Co2ZrSi2 (No. 139), Ag dopant on a Zr site, 1 in every 5 substituted by PBEsol => density of states within about 0.4 eV of the Fermi level 0.535 states/eV per atom
Pt3Pd13 (No. 38) by r2SCAN+SOC => density of states within about 0.4 eV of the Fermi level 1.550 states/eV per atom
ZnCdW2Se8 (No. 3) by AM05 => density of states within about 0.4 eV of the Fermi level 0.412 states/eV per atom
Mg8Ag2In (Imm2), Cd substituting for In, 1 in 4 by r2SCAN => density of states within about 0.4 eV of the Fermi level 0.295 states/eV per atom
MoSi2-type Au2Al (I4/mmm), Zn substituting for Al, 1 in 16 by AM05 => density of states within about 0.4 eV of the Fermi level 0.252 states/eV per atom
SrNiSn2Ge (No. 107), neutral vacancy on the Sr sublattice, calculated in a cell of 25 atoms by HSE06 => density of states within about 0.4 eV of the Fermi level 0.326 states/eV per atom
Ni6CuAl5 (No. 71), Fe dopant on a Ni site (next to 6 Al, 2 Cu and 6 Ni), with 16.7% iron by HISS (remark: doubtful: it relaxed to a cell whose proportions differ from the given one's by over 8%) => density of states within about 0.4 eV of the Fermi level 0.234 states/eV per atom, spin polarisation near the Fermi level 6.73 %, net spin moment of the cell 3.367 μB, largest spin moment on one atom 2.678 μB
MnGe2 (I4/mcm), Bi substituting for Ge, 1 in 16 by vdW-DF2 => density of states within about 0.4 eV of the Fermi level 0.691 states/eV per atom, spin polarisation near the Fermi level 12.13 %, net spin moment of the cell 9.988 μB, largest spin moment on one atom 1.411 μB
CaRuGa2 (No. 62) by PBEsol => density of states within about 0.4 eV of the Fermi level 0.509 states/eV per atom, shear modulus (Hill average) 34.42 GPa, Young's modulus (Hill average) 92.32 GPa, Poisson's ratio (Hill average) 0.341, longitudinal speed of sound in a polycrystal 4.754 km/s, transverse speed of sound in a polycrystal 2.335 km/s
Ba4Se2IBr (P2/m) by PBEsol => density of states within about 0.4 eV of the Fermi level 0.436 states/eV per atom
MgLa3In12 (No. 123), neutral vacancy on the In sublattice (site 4 of 5), calculated in a cell of 32 atoms by PBEsol => density of states within about 0.4 eV of the Fermi level 0.501 states/eV per atom
Cr6GaGe (No. 200), Zn dopant on a Ga site, 1 in every 4 substituted by r2SCAN => density of states within about 0.4 eV of the Fermi level 0.689 states/eV per atom
NaSr2Ta3O9 (P-3m1), neutral Na-on-Sr antisite, 30-atom cell by HSE06 => density of states within about 0.4 eV of the Fermi level 0.155 states/eV per atom
Co5Ge3 (No. 193), Zn dopant on a Ge site, 1 in every 12 substituted by PBEsol => density of states within about 0.4 eV of the Fermi level 1.004 states/eV per atom, spin polarisation near the Fermi level -52.01 %, net spin moment of the cell 14.49 μB, largest spin moment on one atom 1.221 μB
ordered Sn0.5Ge1.5C (No. 156) by HSE06 => density of states within about 0.4 eV of the Fermi level 0.108 states/eV per atom
Ti5Se4 (No. 87), Te dopant on a Se site, 1 in every 12 substituted by LDA => density of states within about 0.4 eV of the Fermi level 0.799 states/eV per atom
CrPd2Au (No. 123) by HSE06 (remark: doubtful: the run may have ended in a false, metastable or unconverged electronic or spin state) => density of states within about 0.4 eV of the Fermi level 0.514 states/eV per atom, spin polarisation near the Fermi level 48.27 %, largest spin moment on one atom 3.864 μB
WRh3Al2 (P4/mmm) by PBEsol => density of states within about 0.4 eV of the Fermi level 0.387 states/eV per atom, shear modulus (Hill average) 137.6 GPa, Young's modulus (Hill average) 348.1 GPa, elastic constant C11 453.8 GPa, elastic constant C12 122.7 GPa, elastic constant C13 178.3 GPa
Nb2WSi6 (No. 21), neutral Nb-on-W antisite, calculated in a cell of 36 atoms by PBEsol => density of states within about 0.4 eV of the Fermi level 0.321 states/eV per atom
LaZnHfAs3 (No. 11), neutral native Zn interstitial, calculated in a cell of 24 atoms by OFR2 => density of states within about 0.4 eV of the Fermi level 0.235 states/eV per atom
CaZnIn (No. 157), Ag dopant on a Zn site, 1 in every 9 substituted by r2SCAN => density of states within about 0.4 eV of the Fermi level 0.557 states/eV per atom
kagome potassium vanadium antimonide, Ga dopant on a Sb site (6-fold site), 1 in every 15 substituted by vdW-DF-C09 => density of states within about 0.4 eV of the Fermi level 0.567 states/eV per atom
Ta2NbGa2 (No. 127), W dopant on a Ta site, 1 in every 12 substituted by PBEsol => density of states within about 0.4 eV of the Fermi level 0.360 states/eV per atom
MgScSe2 (No. 160), Cl dopant on a Se site (site 1 of 2), 1 in every 14 substituted by r2SCAN+SOC => density of states within about 0.4 eV of the Fermi level 0.500 states/eV per atom
TiAu4 (No. 87), Hf dopant on an Au site, with 25% hafnium by r2SCAN => density of states within about 0.4 eV of the Fermi level 0.693 states/eV per atom
Hf4TaNb3N8 (No. 6), W dopant on a Hf site (site 3 of 4), 1 in every 8 substituted by r2SCAN => density of states within about 0.4 eV of the Fermi level 0.252 states/eV per atom
ScHf2Co4Si4 (No. 12), Ti dopant on a Hf site, 1 in every 6 substituted by PBEsol => density of states within about 0.4 eV of the Fermi level 0.634 states/eV per atom
Mg2Rh5GaB2 (No. 127) by PBEsol => density of states within about 0.4 eV of the Fermi level 0.286 states/eV per atom
infinite-layer CaCuO2, Ga dopant on a Cu site, 1 in every 8 substituted by r2SCAN => density of states within about 0.4 eV of the Fermi level 0.149 states/eV per atom
AuCu2Zn (Pmm2) by vdW-DF2 => density of states within about 0.4 eV of the Fermi level 0.283 states/eV per atom
Nb2Pd4TlGa (No. 47) by optB88-vdW => density of states within about 0.4 eV of the Fermi level 0.676 states/eV per atom
Pt2Sn3 (No. 194), Rh dopant on a Pt site, with 25% rhodium by PBEsol => density of states within about 0.4 eV of the Fermi level 0.329 states/eV per atom